Compound	Space group	Case	Functional	Remark	Result	experiment
Sn3Ge3Si2	Pm, No. 6	antimony dopant on a tin site (Sb_Sn) (next to 3 Ge and 1 Sn), 1/12 substitution	GGA-PBEsol	-	substitution energy 0.45 eV	-
Mg4Rh2AuCu	R-3m, No. 166	cadmium dopant on a magnesium site (Cd_Mg) (14-fold site), 1/16 substitution	r²SCAN	-	density of states within about 0.4 eV of the Fermi level 0.363 states/eV per atom	-
Cu3Sn	P63/mmc, No. 194	antimony dopant on a copper site (Sb_Cu), 1/18 substitution	DFT-LDA	-	density of states within about 0.4 eV of the Fermi level 0.286 states/eV per atom	-
La3ZnO	Imma, No. 74	-	r²SCAN	-	lattice constant a 7.207 Å; lattice constant b 10.07 Å; lattice constant c 6.952 Å	-
TiRh4Zn2Ge	P4/mmm, No. 123	neutral titanium on the rhodium site (Ti_Rh), periodic cell with 32 atoms	r²SCAN	-	mean outward shift of the defect site's first shell of neighbours 0.050 Å; largest shift of a host atom 0.071 Å	-
BaPt2Zn4	P42/mnm	(100) surface, 3.9 Å film	DFT-LDA	-	density of states within about 0.2 eV of the Fermi level 0.254 states/eV per atom	-
Nb2CSSe	P3m1, No. 156	silicon dopant on a carbon site (Si_C), 1/7 substitution	TM	-	density of states within about 0.4 eV of the Fermi level 0.296 states/eV per atom	-
ScAl4N5	Cm, No. 8	oxygen dopant on a nitrogen site (O_N) (site 4 of 5), 1/15 substitution	r²SCAN	-	lattice constant a 10.53 Å; lattice constant b 3.150 Å; lattice constant c 7.755 Å; mean distance from the doped site to its 4 nearest neighbours 2.004 Å; change in volume per atom -0.076 %	-
MgPb4S4Se(100) surface	C2/m, No. 12	11.8 Å thick film	GGA-PBEsol	-	ionization potential 4.34 eV	-
InGaSSe	-	Mg substituting for Ga in a sheet, 1 in 9	HSE03	doubtful	ionization potential 6.20 eV	-
Fe3B2	Immm, No. 71	-	PBEsol+DMFT	-	largest lasting moment of a d shell in the paramagnet 0.916 μB; largest instantaneous moment of a d shell 1.945 μB; mass enhancement of the quasiparticles 2.341	-
palladium(II) chloride (PdCl2)	-	neutral palladium on the chlorine site (Pd_Cl) in a sheet, periodic cell with 36 atoms	HSE	doubtful	ionization potential 6.81 eV	-
TlNbOF4	C2, No. 5	zirconium dopant on a niobium site (Zr_Nb), 1/4 substitution	SOGGA	doubtful: it includes the strain energy of another functional's geometry	substitution energy 0.61 eV	-
PtPd2Te3Se3	P3m1, No. 156	-	WC	-	density of states within about 0.2 eV of the Fermi level 0.456 states/eV per atom	-
1T-palladium ditelluride	-	nickel dopant on a palladium site (Ni_Pd), 1/9 substitution	r²SCAN	-	lattice constant a 4.049 Å; lattice constant c 5.237 Å; mean distance from the doped site to its 6 nearest neighbours 2.608 Å; change in volume per atom -0.695 %	-
Ag4TeSe5	I4/m	S substituting for Se (next to 5 Ag and 1 Te), 1 in 15	HSE	doubtful: it includes the strain energy of another functional's geometry	substitution energy 0.11 eV	-
Ru2FeAl	R-3m	Ir substituting for Ru, 1 in 16	MS-B86bl	doubtful: it includes the strain energy of another functional's geometry	substitution energy -0.46 eV	-
Co5NiSe8	I-4m2, No. 119	neutral selenium-site vacancy (V_Se) (next to 4 Co), periodic cell with 28 atoms	r²SCAN	doubtful	density of states within about 0.4 eV of the Fermi level 0.540 states/eV per atom; spin polarisation near the Fermi level 3.34 %; largest spin moment on one atom 1.855 μB	-
Ca2Pt4ZnSi3	P-4m2, No. 115	silver dopant on a platinum site (Ag_Pt) (site 2 of 3), 1/16 substitution	r²SCAN	-	density of states within about 0.4 eV of the Fermi level 0.460 states/eV per atom	-
HfSc2Ru2Ga	I4/mmm	-	PET-OMAD-S (machine-learned potential)	-	volume 16.8 Å³/atom	-
BaPdSiGe2	Fmm2	-	r²SCAN	-	volume 21.0 Å³/atom	-
lithium peroxide (LiO)	C2/m, No. 12	magnesium dopant on a lithium site (Mg_Li), 12.5% Mg doping	MS2	-	net spin moment of the cell 1 μB; largest spin moment on one atom 0.441 μB	-
Pt2SSe3	Pm, No. 6	freestanding sheet, 2 monolayers	vdW-DF2	doubtful	ionization potential 5.73 eV	-
Ti3ZnAl2(101) surface	P4/mmm, No. 123	10.8 Å thick film	vdW-DF2	-	work function 4.17 eV	-
GaMg3	Pm-3m, No. 221	-	GGA-PBEsol	-	density of states within about 0.4 eV of the Fermi level 0.425 states/eV per atom	-
TaV4Ni	Cmmm, No. 65	-	r²SCAN	-	density 9.015 g/cm³; mean distance to the nearest neighbour 2.518 Å; lattice constant a 4.341 Å; lattice constant b 12.40 Å; lattice constant c 3.035 Å; mean distance from V to its 8 nearest neighbours 2.595 Å	-
Ti3W5O16	P1	-	GGA-PBEsol	-	volume 9.9 Å³/atom	-
In5GaSe4S2	P3m1	Cl substituting for S (site 2 of 2), 1 in 6	SevenNet-0 (machine-learned potential)	doubtful: it includes the strain energy of another functional's geometry	substitution energy -0.46 eV	-
B2PSb	R3m	(11-20) surface, 8.6 Å film	vdW-DF-cx	-	ionization potential 4.90 eV	-
YCu2Bi2Te2O4	I4/mmm, No. 139	-	SOGGA	-	density of states within about 0.4 eV of the Fermi level 0.161 states/eV per atom	-
Pt3Pd2Ga	C2/m, No. 12	-	r²SCAN	-	volume 15.0 Å³/atom	-
brookite (titanium dioxide)	-	-	HSE12s	-	computed band gap 4.20 eV	band gap 3.2 eV (brookite, direct)